Relaxed structures from a DFT study of S on Si's site next to Sn on Si's site in Si (Fd-3m)

They can include metastable forms and reference structures, such as a clean host or a free molecule. Learned potentials proposed many of the starting structures, and made any amorphous part.

A periodic cell (SSi254Sn, charge +2), relaxed in DD-r2SCAN (8.5% exact exchange):
256
Lattice="-10.8755 10.8755 10.8755 10.8755 -10.8755 10.8755 10.8755 10.8755 -10.8755" pbc="T T T"
Si 9.514 9.516 -9.514
Si 8.155 10.875 -8.156
Si 12.231 9.514 -6.8
Si 6.799 14.944 -6.793
Si 8.142 8.155 -5.45
Si 13.59 8.154 -5.444
Si 5.44 10.875 -5.432
Si 10.872 10.873 -5.443
Si 8.16 13.588 -5.432
Si 5.446 16.278 -5.402
Si 4.086 4.085 -4.071
Si 9.513 4.077 -4.079
Si 6.794 6.798 -4.079
Si 12.23 6.794 -4.087
Si 4.077 9.518 -4.077
Si 9.496 9.517 -4.098
Si 6.801 12.234 -4.069
Si 4.076 14.933 -4.059
Si 10.839 8.147 -2.754
Si 5.432 2.717 -2.714
Si 16.309 2.72 -2.716
Si 8.148 5.432 -2.724
Si 13.584 5.418 -2.738
Si 5.433 8.156 -2.721
Si 2.718 10.875 -2.718
Si 8.162 10.87 -2.711
Si 5.439 13.582 -2.705
Si 2.724 16.321 -2.725
Si 20.388 1.359 -1.353
Si 1.359 4.081 -1.353
Si 6.794 4.077 -1.358
Si 12.23 4.069 -1.362
Si 4.078 6.797 -1.36
Si 9.506 6.791 -1.365
Si 14.957 6.769 -1.387
Si 1.361 9.516 -1.36
Si 6.791 9.517 -1.36
Si 12.194 9.517 -1.418
Si 4.074 12.23 -1.353
Si 6.795 14.953 -1.357
Si 4.077 17.672 -1.354
Si 4.078 1.361 -1.349
Si 1.356 20.391 -1.349
Si 13.442 8.044 -0.113
Si -0.003 0.001 0.006
Si 5.435 -0.004 0.005
Si 16.314 0.001 -0.002
Si 2.716 2.72 0.006
Si 8.142 2.707 -0.002
Si 13.59 2.712 -0.002
Si 19.029 2.72 0.004
Si -0.002 5.44 0.004
Si 5.433 5.436 0
Si 10.839 5.403 -0.009
Si 16.307 5.431 0.006
Si 8.144 8.148 -0.009
Si 2.717 8.155 -0.002
Si 10.871 10.842 0.004
Si 0.005 10.879 -0.002
Si 5.432 10.872 0.002
Si 2.718 13.599 -0.003
Si 8.151 13.593 0.005
Si 0.011 16.327 -0.002
Si 5.438 16.311 0.004
Si 4.079 -1.361 1.363
Si 9.514 -1.357 1.36
Si 14.955 -1.356 1.358
Si 1.362 1.356 1.362
Si 6.79 1.354 1.363
Si 12.231 1.357 1.358
Si 17.672 1.357 1.36
Si -1.35 4.068 1.359
Si 4.077 4.079 1.362
Si 9.496 4.058 1.361
Si 14.954 4.064 1.359
Si 12.194 6.738 1.36
Si 1.361 6.796 1.36
Si 6.791 6.796 1.36
Si -1.346 9.515 1.359
Si 4.074 9.514 1.358
Si 9.487 9.515 1.359
Si 1.361 12.238 1.358
Si 6.787 12.237 1.359
Si -1.34 14.973 1.361
Si 4.075 14.955 1.36
Si 1.363 17.679 1.363
Si 5.439 -2.721 2.72
Si 10.873 -2.714 2.721
Si 16.31 -2.714 2.716
Si 2.72 -0.002 2.72
Si 8.155 0 2.719
Si 13.596 0.001 2.717
Si 0.005 2.713 2.721
Si 5.44 2.724 2.719
Si 10.872 2.714 2.717
Si 16.315 2.712 2.723
Si -2.7 5.418 2.729
Si 2.718 5.438 2.719
Si 8.162 5.446 2.713
Si 13.595 5.419 2.718
Si 0.005 8.154 2.723
Si 5.432 8.158 2.716
Si 10.871 8.16 2.685
Si -2.701 10.874 2.718
Si 2.717 10.873 2.717
Si 8.139 10.878 2.721
Si 0.004 13.597 2.717
Si 5.431 13.596 2.721
Si 2.718 16.314 2.719
Si -0.006 19.029 2.719
Si 9.512 -4.073 4.078
Si 14.953 -4.069 4.081
Si 6.797 -1.36 4.077
Si 12.237 -1.357 4.075
Si 17.666 -1.357 4.074
Si -1.36 1.358 4.077
Si 4.079 1.362 4.076
Si 9.515 1.358 4.078
Si 14.955 1.357 4.082
Si 1.359 4.078 4.077
Si 6.801 4.087 4.078
Si 12.232 4.069 4.08
Si 14.952 6.738 4.118
Si -1.351 6.794 4.083
Si 4.074 6.803 4.074
Si 9.522 6.806 4.089
Si -4.021 9.517 4.118
Si 1.361 9.514 4.081
Si 6.787 9.515 4.081
Si 12.174 9.495 4.138
Si -1.351 12.237 4.08
Si 4.075 12.232 4.075
Si 9.488 12.239 4.083
Si -4.088 14.947 4.089
Si 1.36 14.953 4.078
Si 6.79 14.957 4.078
Si -1.369 17.668 4.078
Si 5.433 -5.435 5.439
Si 10.864 -5.425 5.448
Si 16.307 -5.433 5.436
Si 8.153 -2.716 5.439
Si 13.592 -2.714 5.44
Si 5.439 0.003 5.432
Si 10.88 0.002 5.432
Si 2.72 2.721 5.433
Si 8.16 2.724 5.432
Si 13.596 2.714 5.44
Si 0.005 5.433 5.443
Si 10.878 5.436 5.435
Si 5.439 5.451 5.426
Si 2.718 8.153 5.443
Si 8.151 8.161 5.436
Si -5.443 10.842 5.442
Si 0.004 10.873 5.44
Si 5.431 10.877 5.44
Si -2.719 13.591 5.434
Si 2.716 13.589 5.433
Si 8.143 13.605 5.448
Si -0.006 16.309 5.432
Si -2.685 8.147 5.473
Si 9.511 -6.793 6.802
Si 6.796 -4.078 6.797
Si 12.234 -4.073 6.8
Si 4.078 -1.361 6.784
Si 9.526 -1.361 6.787
Si 1.357 1.361 6.789
Si 6.799 1.363 6.788
Si 12.235 1.358 6.797
Si -1.36 4.078 6.799
Si 4.076 4.097 6.777
Si 9.516 4.08 6.797
Si -4.074 6.791 6.807
Si 1.359 6.792 6.806
Si 6.795 6.8 6.797
Si 12.223 6.806 6.791
Si -6.798 9.515 6.825
Si -1.34 9.517 6.816
Si 4.075 9.516 6.799
Si 9.508 9.507 6.805
Si -4.089 12.245 6.791
Si 1.36 12.234 6.797
Si 6.79 12.234 6.8
Si 4.079 14.943 6.787
Si 2.719 -0.002 8.138
Si 8.175 0.01 8.137
Si 5.446 2.754 8.122
Si 10.864 -8.147 8.17
Si 8.151 -5.433 8.162
Si 13.588 -5.436 8.159
Si 5.431 -2.714 8.151
Si 10.874 -2.716 8.159
Si 0.003 2.715 8.156
Si 10.881 2.724 8.153
Si -2.715 5.433 8.165
Si 2.724 5.432 8.165
Si 8.161 5.446 8.152
Si -5.43 8.148 8.169
Si 0.011 8.155 8.171
Si 5.437 8.16 8.155
Si 10.876 8.161 8.162
Si -8.16 10.878 8.174
Si -2.728 10.87 8.151
Si 2.718 10.875 8.157
Si 8.154 10.881 8.159
Si -0.006 13.588 8.152
Si 6.796 -6.798 9.517
Si 9.515 -4.078 9.517
Si 6.825 -1.364 9.488
Si -1.354 1.37 9.526
Si 4.077 1.399 9.458
Si 9.525 1.363 9.513
Si 1.348 4.072 9.526
Si 6.802 4.088 9.511
Si 12.235 4.087 9.511
Si -1.359 6.798 9.519
Si 4.077 6.802 9.516
Si 9.516 6.8 9.518
Si -4.079 9.517 9.522
Si 1.363 9.519 9.522
Si 6.797 9.515 9.516
Si -1.369 12.234 9.511
Si 4.077 12.233 9.516
Si 5.55 0.152 10.763
Si 8.162 -2.714 10.881
Si 2.752 2.722 10.88
Si 8.191 2.754 10.866
Si 0.001 5.443 10.881
Si 5.445 5.45 10.867
Si -8.154 8.158 10.88
Si -2.718 8.156 10.879
Si 2.721 8.161 10.878
Si 8.158 8.16 10.875
Si -0.006 10.875 10.872
Sn 4.165 -1.447 12.148
Si 6.825 -4.107 12.231
Si 1.299 1.419 12.214
Si 6.855 1.399 12.236
Si -1.368 4.085 12.226
Si 4.078 4.106 12.235
Si -4.079 6.797 12.234
Si 1.356 6.807 12.235
Si 6.797 6.802 12.236
Si -0.025 2.743 13.63
Si 5.433 2.722 13.561
Si -2.722 5.44 13.6
Si 8.148 5.432 13.589
Si 2.716 5.455 13.597
Si 5.55 -2.832 13.746
S 2.616 0.102 13.697
Si 4.098 1.419 15.014
Si 1.354 4.105 14.958
Si -6.798 6.796 14.952
Si 2.752 -2.715 16.317
Si -0.025 0.035 16.338
Si 2.682 2.743 16.338
Si 1.354 1.363 17.7

A periodic cell (SSi254Sn, charge +1, net moment 1 μB), relaxed in DD-r2SCAN (8.5% exact exchange):
256
Lattice="-10.8755 10.8755 10.8755 10.8755 -10.8755 10.8755 10.8755 10.8755 -10.8755" pbc="T T T"
Si 9.497 6.778 -6.777
Si 9.506 12.239 -6.819
S 12.125 9.406 -6.687
Si 16.309 5.438 -5.434
Si 13.652 8.083 -5.364
Si 8.143 8.154 -5.435
Si 10.801 10.933 -5.364
Si 8.156 13.591 -5.433
Si 5.437 16.31 -5.439
Si 4.076 4.076 -4.076
Si 9.51 4.071 -4.072
Si 6.79 6.791 -4.072
Si 12.215 6.778 -4.059
Si 4.075 9.514 -4.077
Si 9.497 9.496 -4.059
Si 6.795 12.23 -4.08
Si 5.435 2.716 -2.716
Si 10.874 2.716 -2.716
Si 16.309 2.719 -2.721
Si 8.153 5.435 -2.716
Si 13.598 5.431 -2.712
Si 5.434 8.156 -2.716
Si 10.872 8.154 -2.706
Si 2.718 10.875 -2.719
Si 8.15 10.879 -2.712
Si 5.437 13.591 -2.721
Si 9.514 1.357 -1.357
Si 14.95 1.361 -1.361
Si 6.793 4.074 -1.355
Si 12.231 4.075 -1.355
Si 17.664 4.083 -1.364
Si 4.076 6.796 -1.357
Si 9.51 6.791 -1.352
Si 14.949 6.799 -1.357
Si 1.359 9.516 -1.359
Si 6.793 9.512 -1.356
Si 12.233 9.515 -1.351
Si 4.079 12.232 -1.361
Si 9.518 12.231 -1.357
Si 6.802 14.946 -1.364
Si 1.362 14.953 -1.358
Si 4.086 17.639 -1.392
Si 2.718 18.989 -0.052
Si 10.876 0 0
Si 16.308 0 -0.002
Si 2.715 2.741 -0.022
Si 8.153 2.716 0.003
Si 13.593 2.718 0.001
Si 19.022 2.724 -0.005
Si 5.435 5.435 0.003
Si 10.874 5.435 0.003
Si 2.719 8.157 0
Si 8.154 8.156 0.003
Si 0.005 10.874 0.007
Si 5.436 10.875 0.001
Si 2.719 13.59 -0.002
Si -0.005 16.313 0.004
Si 5.442 16.304 -0.005
Si 1.212 1.462 1.257
Si 14.951 -1.356 1.362
Si 20.382 -1.337 1.356
Si 6.797 1.352 1.367
Si 12.233 1.36 1.359
Si 17.662 1.366 1.353
Si 4.071 4.079 1.367
Si 9.514 4.076 1.362
Si 14.95 4.08 1.359
Si 1.356 6.802 1.358
Si 6.795 6.796 1.362
Si 12.233 6.796 1.362
Si -1.361 9.517 1.36
Si 4.078 9.515 1.359
Si 9.515 9.514 1.362
Si 1.363 12.233 1.362
Si 6.798 12.232 1.359
Si 4.084 14.944 1.353
Si -1.358 14.952 1.364
Si 1.381 17.664 1.356
Si 10.877 -2.72 2.719
Si 16.308 -2.719 2.72
Si 8.166 0 2.719
Si 13.592 0.001 2.718
Si 19.014 0.003 2.716
Sn 2.782 0.063 2.656
Si 5.459 2.741 2.722
Si 10.876 2.719 2.719
Si 16.308 2.721 2.719
Si -0.044 2.771 2.72
Si 2.718 5.448 2.719
Si 8.166 5.448 2.719
Si 13.593 5.438 2.719
Si -0.002 8.159 2.719
Si 5.438 8.157 2.719
Si 10.878 8.16 2.72
Si -2.719 10.875 2.72
Si 2.719 10.873 2.718
Si 8.156 10.875 2.719
Si -0.001 13.589 2.72
Si 5.439 13.59 2.719
Si 2.722 16.295 2.716
Si -0.074 18.959 2.661
Si 14.951 -4.079 4.08
Si 6.809 -1.358 4.078
Si 12.234 -1.358 4.077
Si 17.664 -1.36 4.08
Si 9.52 1.361 4.082
Si 14.951 1.357 4.075
Si 1.36 4.091 4.078
Si 6.815 4.096 4.086
Si 12.235 4.078 4.078
Si 17.671 4.077 4.075
Si -1.362 6.801 4.077
Si 4.08 6.802 4.082
Si 9.521 6.803 4.08
Si -4.079 9.517 4.078
Si 1.36 9.516 4.077
Si 6.796 9.516 4.078
Si -1.361 12.233 4.08
Si 4.075 12.233 4.075
Si 1.358 14.946 4.079
Si -4.083 14.95 4.082
Si 6.795 14.953 4.075
Si 4.082 17.664 4.056
Si 4.181 1.463 4.225
Si 10.876 -5.437 5.437
Si 16.309 -5.44 5.439
Si 8.161 -2.721 5.44
Si 13.593 -2.716 5.435
Si 10.877 0 5.439
Si 16.308 -0.001 5.438
Si 8.164 2.722 5.443
Si 13.592 2.712 5.432
Si -0.002 5.443 5.44
Si 5.441 5.446 5.443
Si 10.876 5.438 5.437
Si -2.719 8.158 5.437
Si 2.719 8.159 5.439
Si 8.157 8.158 5.437
Si -5.438 10.876 5.437
Si 0.002 10.874 5.435
Si 5.431 10.874 5.432
Si -2.722 13.591 5.439
Si 2.718 13.589 5.438
Si 8.153 13.594 5.436
Si -0.003 16.3 5.441
Si 5.489 0 5.481
Si 2.718 2.771 5.481
Si 9.511 -6.793 6.792
Si 6.794 -4.075 6.794
Si 12.233 -4.073 6.792
Si 9.519 -1.358 6.799
Si 4.082 -1.337 6.807
Si 1.381 1.363 6.806
Si 6.83 1.367 6.831
Si 12.235 1.359 6.799
Si -1.357 4.076 6.794
Si 4.086 4.112 6.831
Si 9.521 4.082 6.802
Si 14.955 4.065 6.785
Si -4.075 6.793 6.792
Si 1.361 6.801 6.799
Si 6.801 6.803 6.802
Si 12.236 6.795 6.794
Si -1.355 9.515 6.792
Si 4.078 9.517 6.799
Si 9.514 9.518 6.794
Si -4.081 12.233 6.799
Si 1.357 12.233 6.798
Si 6.784 12.237 6.785
Si 4.073 14.952 6.795
Si 13.594 -5.428 8.147
Si 13.593 5.418 8.137
Si -5.435 8.152 8.149
Si -2.71 10.876 8.147
Si 8.136 10.874 8.137
Si 8.153 -5.436 8.155
Si 5.434 -2.723 8.157
Si 10.876 -2.718 8.156
Si 2.722 0.003 8.175
Si 8.176 -0.001 8.177
Si -0.005 2.715 8.157
Si 5.442 2.724 8.166
Si 10.877 2.719 8.16
Si -2.717 5.435 8.155
Si 8.158 5.44 8.16
Si 2.717 5.458 8.177
Si 0.001 8.158 8.156
Si 5.437 8.159 8.16
Si 10.873 8.155 8.152
Si 2.717 10.875 8.157
Si 12.227 -6.779 9.499
Si 9.511 -4.073 9.512
Si 6.795 -1.356 9.518
Si 4.084 1.366 9.526
Si 9.528 1.361 9.529
Si 1.362 4.077 9.518
Si 6.802 4.083 9.524
Si -1.355 6.793 9.512
Si 4.08 6.809 9.529
Si 9.519 6.8 9.519
Si -4.061 9.508 9.498
Si 1.359 9.517 9.517
Si 6.796 9.52 9.518
Si -6.805 12.228 9.516
Si 9.482 12.243 9.483
Si 10.832 10.875 10.824
Si 5.433 -5.435 10.876
Si 10.87 -5.43 10.872
Si 2.718 -2.719 10.881
Si 8.153 -2.717 10.876
Si -0.001 -0.001 10.881
Si 5.439 0.001 10.88
Si -2.717 2.715 10.876
Si 2.719 2.721 10.88
Si 8.159 2.719 10.88
Si 0.001 5.435 10.876
Si 5.437 5.44 10.88
Si -2.711 8.152 10.872
Si 2.717 8.163 10.882
Si 8.156 8.152 10.879
Si -5.416 10.873 10.853
Si -6.695 9.37 12.132
Si 9.482 -6.764 12.227
Si 6.784 -4.066 12.233
Si 4.075 -1.356 12.237
Si 1.363 1.357 12.237
Si 6.798 1.361 12.238
Si -1.348 4.065 12.233
Si 4.079 4.08 12.238
Si -4.046 6.763 12.227
Si 1.36 6.796 12.235
Si 6.795 6.799 12.24
Si -1.356 9.513 12.233
Si 8.136 -5.418 13.596
Si 5.431 -2.713 13.596
Si 2.719 0.001 13.597
Si 0.005 2.712 13.596
Si 5.436 2.718 13.595
Si -2.7 5.418 13.596
Si 2.718 5.438 13.596
Si 8.15 5.431 13.591
Si -5.386 8.113 13.595
Si 4.078 -4.08 14.953
Si 1.36 -1.358 14.954
Si -1.361 1.359 14.953
Si 4.078 1.36 14.955
Si 1.359 4.078 14.954
Si -1.357 6.796 14.952
Si 2.718 -2.72 16.311
Si -0.002 0 16.311
Si 2.718 2.719 16.313
Si 4.08 -1.362 17.669
Si 1.356 1.361 17.669
Si 2.718 0 19.023
Si -0.005 2.722 19.024
Si 1.36 -1.358 20.379

A periodic cell (SSi254Sn), relaxed in DD-r2SCAN (8.5% exact exchange):
256
Lattice="-10.8755 10.8755 10.8755 10.8755 -10.8755 10.8755 10.8755 10.8755 -10.8755" pbc="T T T"
Si 6.797 9.515 -6.796
Si 9.506 12.24 -6.811
S 12.12 9.401 -6.682
Si 5.435 5.435 -5.435
Si 10.87 5.434 -5.433
Si 13.669 8.072 -5.353
Si 8.152 8.152 -5.433
Si 10.791 10.951 -5.354
Si 8.155 13.591 -5.439
Si 4.076 4.076 -4.076
Si 9.512 4.074 -4.074
Si 14.948 4.08 -4.081
Si 6.793 6.794 -4.075
Si 12.223 6.781 -4.062
Si 4.077 9.514 -4.078
Si 9.499 9.505 -4.062
Si 6.799 12.23 -4.081
Si 5.433 2.714 -2.713
Si 10.873 2.717 -2.716
Si 16.307 2.721 -2.723
Si 8.154 5.435 -2.716
Si 13.593 5.433 -2.714
Si 5.435 8.154 -2.716
Si 10.87 8.152 -2.715
Si 2.719 10.874 -2.719
Si 8.151 10.875 -2.714
Si 5.439 13.589 -2.723
Si 9.513 1.358 -1.357
Si 14.95 1.361 -1.361
Si 6.793 4.074 -1.355
Si 12.231 4.073 -1.354
Si 17.664 4.084 -1.365
Si 4.076 6.795 -1.357
Si 9.512 6.794 -1.355
Si 14.948 6.8 -1.361
Si 1.36 9.516 -1.359
Si 6.792 9.513 -1.354
Si 4.079 12.232 -1.361
Si 9.519 12.23 -1.361
Si 1.361 14.949 -1.361
Si 6.802 14.945 -1.365
Si 4.084 17.64 -1.39
Si 10.874 0 0
Si 16.308 0.002 -0.002
Si 2.71 2.737 -0.018
Si 8.15 2.714 0.005
Si 13.592 2.717 0.003
Si 19.022 2.724 -0.004
Si 5.433 5.432 0.005
Si 10.873 5.435 0.002
Si 2.718 8.156 0.001
Si 8.153 8.154 0.002
Si 0.006 10.875 0.008
Si 5.435 10.873 0.003
Si 2.72 13.59 -0.002
Si 0.001 16.312 0.004
Si 5.442 16.303 -0.004
Si 2.719 18.986 -0.045
Si 1.218 1.457 1.262
Si 14.953 -1.356 1.363
Si 20.381 -1.345 1.355
Si 6.792 1.351 1.368
Si 12.233 1.358 1.361
Si 17.664 1.364 1.355
Si 4.069 4.074 1.368
Si 9.513 4.076 1.361
Si 14.95 4.08 1.358
Si 1.355 6.799 1.359
Si 6.794 6.795 1.361
Si 12.232 6.797 1.36
Si -1.359 9.517 1.362
Si 4.077 9.515 1.361
Si 9.516 9.514 1.36
Si 1.363 12.235 1.363
Si 6.799 12.232 1.358
Si 4.083 14.946 1.355
Si -1.357 14.956 1.365
Si 1.373 17.663 1.355
Si -0.085 18.948 2.644
Si 10.877 -2.719 2.72
Si 16.311 -2.718 2.721
Si 8.162 -0.002 2.721
Si 13.592 0 2.719
Si 19.022 0.006 2.713
Sn 2.775 0.057 2.662
Si 5.456 2.737 2.728
Si 10.874 2.719 2.719
Si 16.308 2.721 2.717
Si -0.047 2.764 2.719
Si 2.717 5.444 2.721
Si 8.166 5.448 2.721
Si 13.592 5.439 2.718
Si -0.001 8.158 2.72
Si 5.437 8.156 2.719
Si 10.878 8.16 2.72
Si -2.719 10.876 2.721
Si 2.718 10.874 2.719
Si 8.157 10.874 2.718
Si 0 13.593 2.721
Si 5.44 13.59 2.717
Si 2.724 16.304 2.713
Si 14.953 -4.078 4.081
Si 6.802 -1.359 4.078
Si 12.234 -1.358 4.078
Si 9.518 1.36 4.082
Si 14.953 1.356 4.075
Si 1.359 4.084 4.078
Si 6.814 4.096 4.086
Si 12.234 4.078 4.078
Si 17.667 4.08 4.076
Si -1.361 6.799 4.077
Si 4.079 6.799 4.082
Si 9.521 6.803 4.08
Si -4.079 9.517 4.079
Si 1.36 9.516 4.078
Si 6.796 9.516 4.078
Si -1.36 12.235 4.081
Si 4.074 12.235 4.075
Si 6.799 14.949 4.076
Si 1.358 14.954 4.079
Si -1.376 17.657 4.09
Si 4.082 17.663 4.065
Si 4.176 1.457 4.22
Si 10.875 -5.437 5.437
Si 8.158 -2.72 5.439
Si 13.593 -2.716 5.435
Si 10.877 -0.001 5.439
Si 16.311 -0.002 5.437
Si 8.163 2.722 5.444
Si 13.593 2.712 5.431
Si -0.002 5.439 5.439
Si 5.441 5.445 5.444
Si 10.876 5.439 5.438
Si 16.31 5.437 5.435
Si -2.719 8.157 5.437
Si 2.717 8.158 5.439
Si 8.157 8.158 5.438
Si 13.593 8.156 5.436
Si -5.439 10.875 5.439
Si 0.002 10.875 5.435
Si 5.43 10.875 5.431
Si 10.874 10.874 5.436
Si -2.722 13.592 5.44
Si 2.716 13.593 5.437
Si 8.155 13.592 5.435
Si 5.434 16.312 5.436
Si 5.482 0 5.484
Si 2.719 2.764 5.484
Si 9.511 -6.794 6.793
Si 6.789 -4.075 6.794
Si 12.233 -4.072 6.792
Si 9.517 -1.358 6.799
Si 4.082 -1.345 6.807
Si 1.373 1.364 6.807
Si 6.827 1.365 6.83
Si 12.235 1.357 6.797
Si -1.356 4.071 6.794
Si 4.084 4.109 6.83
Si 9.52 4.082 6.802
Si 14.955 4.065 6.786
Si -4.075 6.792 6.793
Si 1.361 6.799 6.799
Si 6.8 6.802 6.802
Si 12.236 6.796 6.796
Si -6.797 9.513 6.795
Si -1.354 9.515 6.792
Si 4.075 9.517 6.797
Si 9.514 9.518 6.796
Si -4.081 12.233 6.8
Si 1.356 12.235 6.797
Si 6.784 12.237 6.786
Si 13.592 -5.428 8.147
Si 13.593 5.417 8.138
Si -2.71 10.874 8.147
Si 8.135 10.875 8.138
Si 8.151 -5.434 8.153
Si 5.434 -2.717 8.158
Si 10.875 -2.717 8.156
Si 2.724 0.006 8.167
Si 8.175 -0.001 8.178
Si 0.001 2.716 8.158
Si 5.442 2.724 8.167
Si 10.878 2.716 8.158
Si -2.716 5.433 8.153
Si 8.16 5.442 8.162
Si 2.718 5.457 8.178
Si -5.435 8.151 8.15
Si 0.001 8.157 8.156
Si 5.434 8.16 8.158
Si 10.874 8.155 8.155
Si 2.717 10.876 8.156
Si 12.228 -6.78 9.499
Si 9.511 -4.073 9.513
Si 1.358 -1.36 9.516
Si 6.799 -1.357 9.521
Si 4.083 1.364 9.525
Si 9.527 1.361 9.529
Si 1.361 4.08 9.521
Si 6.802 4.084 9.525
Si -1.355 6.792 9.513
Si 4.08 6.809 9.529
Si 9.519 6.801 9.524
Si -4.061 9.509 9.499
Si 1.359 9.517 9.517
Si 6.792 9.519 9.514
Si -6.806 12.227 9.521
Si 9.483 12.241 9.486
Si 10.829 10.876 10.831
Si 5.431 -5.433 10.874
Si 10.869 -5.431 10.872
Si 2.716 -2.718 10.877
Si 8.155 -2.716 10.879
Si 0 -0.002 10.877
Si 5.44 0.002 10.88
Si -2.715 2.713 10.874
Si 2.72 2.721 10.88
Si 8.161 2.721 10.882
Si 0.003 5.437 10.879
Si 5.439 5.442 10.882
Si -2.713 8.151 10.872
Si 2.718 8.163 10.883
Si 8.155 8.158 10.879
Si -5.42 10.867 10.857
Si -6.7 9.375 12.137
Si 9.483 -6.766 12.229
Si 6.784 -4.067 12.233
Si 4.074 -1.356 12.235
Si 1.363 1.356 12.235
Si 6.799 1.361 12.238
Si -1.348 4.065 12.233
Si 4.079 4.08 12.238
Si -4.048 6.764 12.229
Si 1.36 6.798 12.237
Si 6.799 6.8 12.241
Si -1.358 9.513 12.234
Si 8.135 -5.419 13.595
Si 5.43 -2.712 13.595
Si 2.718 0 13.597
Si 0.006 2.712 13.595
Si 5.435 2.717 13.597
Si -2.701 5.417 13.595
Si 2.719 5.439 13.596
Si 8.151 5.433 13.596
Si -5.393 8.111 13.594
Si 4.075 -4.078 14.953
Si 1.36 -1.358 14.954
Si -1.359 1.357 14.953
Si 4.077 1.358 14.956
Si 1.359 4.078 14.954
Si 6.792 4.073 14.957
Si -1.359 6.796 14.952
Si 2.718 2.719 16.314
Si 1.355 1.36 17.671
Si 2.717 -0.002 19.027
Si -0.006 2.722 19.026
Si 1.359 -1.359 20.386
